Calculated properties

r2SCAN gives Rb₂NaIrCl₆ in No. 87 an elastic stiffness c33 of 40.82 GPa, an elastic stiffness c44 of 4.78 GPa, a Poisson's ratio (Hill) of 0.345, a longitudinal sound velocity v_l (polycrystalline) of 3.158 km s⁻¹, a transverse wave speed c_T in a polycrystalline solid of 1.535 km s⁻¹ and a θ_D^el of 173.1 K.
GFN1-xTB (tight binding) predicts that BeCu2Cl4 in I-42m has an elastic stiffness c33 of 46.59 GPa, an elastic stiffness c44 of 14.21 GPa, a Poisson's ratio (Hill) of 0.366, a longitudinal sound velocity v_l (polycrystalline) of 3.930 km s⁻¹, a transverse wave speed c_T in a polycrystalline solid of 1.807 km s⁻¹ and a θ_D^el of 218.2 K.
PBEsol gives ScHf2N3 in P-3m1 an elastic stiffness c33 of 464.2 GPa, an elastic stiffness c44 of 196.0 GPa, an orientationally averaged unscreened plasma frequency of 7.145 eV, an unscreened plasma energy in the basal plane of 7.458 eV, an ω_p ∥ c of 6.472 eV and a (ρλ)_avg over directions of 9.252 10⁻¹⁶ Ω m².
PBEsol predicts that AlZrCN in R3m has an elastic stiffness c33 of 448.5 GPa, an elastic stiffness c44 of 75.32 GPa, a Poisson's ratio (Hill) of 0.302, a longitudinal sound velocity v_l (polycrystalline) of 8.083 km s⁻¹, a transverse wave speed c_T in a polycrystalline solid of 4.303 km s⁻¹ and a θ_D^el of 646.9 K.
PBEsol gives CuGeAs₂ in No. 122 an elastic stiffness c33 of 97.41 GPa, an elastic stiffness c44 of 20.73 GPa and a Poisson's ratio (Hill) of 0.400.
PBEsol gives La2YO3 in P-3m1 an elastic stiffness c33 of 204.8 GPa, an elastic stiffness c44 of 100.4 GPa, a Poisson's ratio (Hill) of 0.268, a longitudinal sound velocity v_l (polycrystalline) of 5.771 km s⁻¹, a transverse wave speed c_T in a polycrystalline solid of 3.248 km s⁻¹ and a θ_D^el of 431.9 K.
PBEsol gives SrPbF₆ (strontium hexafluoroplumbate) in No. 148 an elastic stiffness c33 of 19.30 GPa, an elastic stiffness c44 of 11.49 GPa, a Poisson's ratio (Hill) of -0.025, a longitudinal sound velocity v_l (polycrystalline) of 1.965 km s⁻¹, a transverse wave speed c_T in a polycrystalline solid of 1.407 km s⁻¹ and a θ_D^el of 163.1 K.
GFN1-xTB (tight binding) gives SnGe3C6 in I-4m2 an elastic stiffness c33 of 337.6 GPa, an elastic stiffness c44 of 139.7 GPa, a Poisson's ratio (Hill) of 0.252, a H_V (empirical estimate) of 17.41 GPa, a longitudinal sound velocity v_l (polycrystalline) of 7.588 km s⁻¹ and a transverse wave speed c_T in a polycrystalline solid of 4.371 km s⁻¹.
B3LYP predicts that BeHgMg₂S₄ in No. 160 has an elastic stiffness c33 of 128.9 GPa, an elastic stiffness c44 of 19.72 GPa, a Poisson's ratio (Hill) of 0.351, a longitudinal sound velocity v_l (polycrystalline) of 4.836 km s⁻¹, a transverse wave speed c_T in a polycrystalline solid of 2.319 km s⁻¹ and a θ_D^el of 277.2 K.
PBEsol predicts that K₅CuO₂Te in No. 123 has an elastic stiffness c33 of 51.16 GPa, an elastic stiffness c44 of 7.69 GPa, a Poisson's ratio (Hill) of 0.301, a longitudinal sound velocity v_l (polycrystalline) of 3.812 km s⁻¹ and a transverse wave speed c_T in a polycrystalline solid of 2.033 km s⁻¹.
PBEsol gives BaScSn in No. 129 an elastic stiffness c33 of 44.29 GPa, an elastic stiffness c44 of 12.68 GPa, an orientationally averaged unscreened plasma frequency of 2.396 eV, an unscreened plasma energy in the basal plane of 2.274 eV, an ω_p ∥ c of 2.623 eV and a (ρλ)_avg over directions of 20.66 10⁻¹⁶ Ω m².
PBEsol gives LaAuAl₆ in No. 123 an elastic stiffness c33 of 141.0 GPa, an elastic stiffness c44 of 50.90 GPa, a Poisson's ratio (Hill) of 0.290, a longitudinal sound velocity v_l (polycrystalline) of 5.205 km s⁻¹, a transverse wave speed c_T in a polycrystalline solid of 2.830 km s⁻¹ and a θ_D^el of 347.4 K.
PBEsol predicts that LaRh₂PtB in No. 123 has an elastic stiffness c33 of 337.2 GPa, an elastic stiffness c44 of 34.12 GPa, a Poisson's ratio (Hill) of 0.360, a longitudinal sound velocity v_l (polycrystalline) of 4.727 km s⁻¹, a transverse wave speed c_T in a polycrystalline solid of 2.211 km s⁻¹ and a θ_D^el of 297.2 K.
PBEsol predicts that CaMgSb in I4/mmm has an elastic stiffness c33 of 98.00 GPa, an elastic stiffness c44 of 24.22 GPa, a Poisson's ratio (Hill) of 0.228, a longitudinal sound velocity v_l (polycrystalline) of 4.686 km s⁻¹, a transverse wave speed c_T in a polycrystalline solid of 2.781 km s⁻¹ and a θ_D^el of 309.2 K.
r2SCAN gives BaAgBr₆ in No. 166 an elastic stiffness c33 of 55.12 GPa, an elastic stiffness c44 of 10.09 GPa, a Poisson's ratio (Hill) of 0.374, a longitudinal sound velocity v_l (polycrystalline) of 2.482 km s⁻¹, a transverse wave speed c_T in a polycrystalline solid of 1.112 km s⁻¹ and a θ_D^el of 118.0 K.
PBEsol gives Nb4InZnC2 in P-6m2 an elastic stiffness c33 of 270.7 GPa, an elastic stiffness c44 of 108.2 GPa, a Poisson's ratio (Hill) of 0.244, a longitudinal sound velocity v_l (polycrystalline) of 6.277 km s⁻¹, a transverse wave speed c_T in a polycrystalline solid of 3.651 km s⁻¹ and a θ_D^el of 490.4 K.